DFT results

Task: estimate the r²SCAN molecular dynamics result for the recoil ejection of Br from the surface of H-passivated Si(111) (one H per top-layer Si) after substitution of Br for H at 5.2 nm⁻² (topmost Br, bonded to 1 surface Si atom, initial velocity along the outward normal, 1.15 nm² supercell, T = 0 K) (remark: not checked against measurements).
Answer: estimated residual outward kinetic energy of Br after escape, for a recoil energy of 4.904 eV 0.26 eV and estimated residual outward kinetic energy of Br after escape, for a recoil energy of 5.264 eV 0.66 eV

Task: estimate the B2GP-PLYP-D3(BJ)//ωB97X-D3(BJ) result for gaseous FeO(OH)2 (name: dihydroxooxoiron) (remark: not checked against measurements; spin-contaminated).
Answer: vertical ionization energy 10.09 eV and vertical electron affinity EA_v 2.73 eV

Task: estimate the hybrid DFT (HSE06) result for La on the Hf site in monoclinic hafnium dioxide (total magnetic moment 2 μB for q = +1 and 1 μB for q = 0) (remark: the same atoms are lower as another defect).
Answer: generalized coordinate change ΔQ, charge states +1/0 2.97 amu^½ Å and peak atomic displacement for the +1/0 charge-state pair 0.35 angstrom

Q: What does PBE0-D3(BJ)//ωB97X-D3(BJ) give for gaseous SiHMe3 (name: trimethylsilane) (remark: not checked against measurements)?
A: The vertical ionization energy is 10.48 eV and the ionization energy (adiabatic) is 9.49 eV.

Task: estimate the r²SCAN ΔSCF on r²SCAN+rVV10 geometries result for a C atom (in C11H24HfN3; bonded to H, 2 C and Hf; one of 5 alike) of reacted HfCp(NMe2)3 (turned into C11H24HfN3 (with H from the slab, on O)) on hydroxylated anatase TiO2(001) at a terminal OH coverage of 4.7 nm⁻² (adsorbed at a surface density of 0.78 × 10¹⁴ per cm²) (remark: its lab check passed, but had no case like this; the real surface's full reconstruction is left out; other products may be lower).
Answer: C 1s XPS binding energy referred to the vacuum level of the surface before adsorption and calibrated to a single measured peak 289.77 eV

Task: estimate the RPBE//r²SCAN+rVV10 result for bis(cyclopentadienyl)dihydridomolybdenum adsorbed on clean (0001) surface of cobalt (in-plane cell area 0.84 nm²) (remark: not checked against measurements; crowded by its periodic images; the adsorbed molecule has a nearly broken bond).
Answer: molecular adsorption energy (negative if bound) 0.26 eV

Task: estimate the DD-PBE0 + transition-state theory with r²SCAN prefactors result for H interstitial in amorphous In-Ga-Zn-O (In:Ga:Zn = 4:1:1) (realization no. 5 of the 174-atom cell) (remark: a learned potential made the glass; the activation energy is too high, to judge by measurements).
Answer: Ea(D) of the defect (q = +1, 100–400 °C) 1.29 eV and log10 D0 (cm²/s), q = +1, 100–400 °C -2.3

Q: What does DFT (r2SCAN) give for an O vacancy with added Cl near the interface of amorphous HfO2 on amorphous In2O3 (1.0 Å into the amorphous HfO2 from interface 1) (remark: one site in one model; a lower structure may be missing; includes a wider rearrangement of the stack; not checked against measurements)?
A: The energy gain on capture of a free Cl atom (positive if bound), Fermi level at the a-In2O3 valence band maximum is 1.89 eV.

Task: estimate the r²SCAN+rVV10//rev-vdW-DF2 result for SiClCH3(a) → SiCH3(a) + Cl(a) on the Si-terminated (10-12) face of NbSi2 (remark: not checked against measurements).
Answer: ΔE_rxn (species adsorbed separately) -0.88 eV

Task: estimate the rev-vdW-DF2//r²SCAN+rVV10 result for H2 adsorbed on W(110) with a (2×1) array of threefold-coordinated O adatoms at a coverage of 0.5 ML (in-plane cell area 1.13 nm²) (remark: not checked against measurements).
Answer: molecular adsorption energy (negative if bound) -0.06 eV

Q: What does r²SCAN+rVV10 give for a slab model of the monoclinic Hf0.5Zr0.5O2 (-111) surface (P21/c, free-standing, 5 cation layers) (clean slab, biaxial strain ε = +3%, Hf planes alternating with Zr planes) (remark: not checked against measurements)?
A: The mean surface M–(μ_2-O) bond distance is 1.99 angstrom, the average Bader charge on surface O atoms bonded to 2 cations is -1.21 e, the mean surface M–(μ_3-O) bond distance is 2.19 angstrom, the average Bader charge on surface O atoms bonded to 3 cations is -1.34 e, the mean surface M–(μ_4-O) bond distance is 2.23 angstrom and the average Bader charge on surface O atoms bonded to 4 cations is -1.36 e.

Q: What does r²SCAN+rVV10 on r²SCAN geometries give for an extra Cu atom in amorphous Zn2SiO4 (charge +1, mean over cells) (remark: not checked against measurements; a learned potential made the glass)?
A: The barrier to diffuse 10 Å from its lowest-energy site is 1.42 eV.